Calculated properties

Crystal	Symmetry	System	Method	Remark	Result
gaseous AlCl(SMe)	-	name: chloro(methanethiolato)aluminium	ωB97X-D3(BJ)	-	Hirshfeld charge on the Al atom 0.35 e; Hirshfeld charge on the Cl atom -0.22 e; Hirshfeld charge on the methanethiolato ligand -0.14 e; Hirshfeld spin population on the Al atom 0.79; Hirshfeld spin population on the Cl atom 0.09; Hirshfeld spin population on the methanethiolato ligand 0.13
w-GaN:Er with Er at 25% of cation sites	-	stress-free, one quasi-random Ga36Er12N48 cell, single domain	r²SCAN+rVV10	not checked against measurements	piezoelectric constant e33 1.58 C/m²; piezoelectric constant e31 -0.61 C/m²; piezoelectric constant e15 -0.32 C/m²; piezoelectric constant e31,f of a clamped film -1.34 C/m²
surface step cyclo[C(CH₂CH₃)(SiI₂)CHCHCHCH]* → cyclo[C(CH₂CH₃)(SiI)CHCHCHCH]* + I* on the Ru/Si-terminated CsCl-type RuSi(110) surface	-	-	RPBE//rev-vdW-DF2	-	activation barrier from the adsorbed reactant 0.77 eV
wurtzite gallium nitride	P6₃mc	F_{N} defect, charge +1, spin 1/2, about Cs symmetry, nucleus: F with 3 Ga at 2.05 to 2.07 Å, part of the defect, 2.67 Å from the atom with the most spin	r²SCAN on HSE06 geometries	this charge is never the stable one	net spin on the atom (in its Voronoi cell) 0.128 electrons
hydroxylated monoclinic ZrO₂(1̄11) with 4.5 bridging OH nm⁻²	-	reaction [C4H9O]* + Ru(tmm)(CO)3 → [C4H9O]Ru(tmm)(CO)2* + CO (Ru(tmm)(CO)3 = tricarbonyl(trimethylenemethane)ruthenium) at a full inhibitor layer of butanal (bound by butanal + H* → C4H9O*; 3.0 per nm²), 1.33 nm² cell	r²SCAN+rVV10	an unconfirmed saddle	Bader charge of the reacting O atom at the transition state -1.13 e; Bader charge of the reacting Ru atom at the transition state 0.85 e; Bader charge of the reacting C atom at the transition state 1.19 e
amorphous SiO₂ slab terminated with OH at an areal density of 4.1 nm⁻²	-	etch step (*O)2Si(OH)2 + H2O(g) → (*O)Si(OH)3 + *OH (H2O breaking the Si-O back bond; once the site has reacted with 1 H2O), at the Si that starts bonded to O at 1.62, O at 1.63, O at 1.63 and O at 1.64 Å, whose 1.63 Å bond breaks, 1.45 nm² cell	transition-state theory on HSE06-D3(BJ)//r²SCAN+rVV10	r2SCAN+rVV10 missed its lab check on barriers; a higher saddle may lie on the way; one patch of a glass that a learned potential made; one site of one small amorphous model; the surface is metastable, as it has a lower form	log10 of the rate of crossing the barrier in s⁻¹ (from the gas at 1 Torr, per free site, 250 °C) -8.8; log10 of the rate of crossing the barrier in s⁻¹ (from the gas at 1 Torr, per free site, 600 °C) -4.5; log10 of the rate constant of crossing the barrier in s⁻¹ (from the adsorbed state, 25 °C) -16.9; log10 of the rate constant of crossing the barrier in s⁻¹ (from the adsorbed state, 250 °C) -4.3; log10 of the rate constant of crossing the barrier in s⁻¹ (from the adsorbed state, 600 °C) 2.3
bare RuAl(110)	-	surface Ru atom (bonded to 6 Al and 4 Ru, and to C and O of the adsorbate; level with the adsorbate-free surface's top heavy atom) beside intact adsorbed acetone, coverage 1.00 per nm²	PBEsol ΔSCF on r²SCAN+rVV10 geometries	its lab check passed, but had no case like this	core-level Ru 3d5/2 binding-energy shift (relative to the substrate's own line) 0.47 eV
cobalt disilicide	Fm3̄m	-	RPBE on rescaled r²SCAN geometries	not checked against measurements	bulk ballistic conductance per area at 300 K (along [100]) 0.787 ×10¹⁵ S/m²